First-principles data

BaCuSiTe3 (space group Pc, #7) by r2SCAN+rVV10 → volume 31 Å3/atom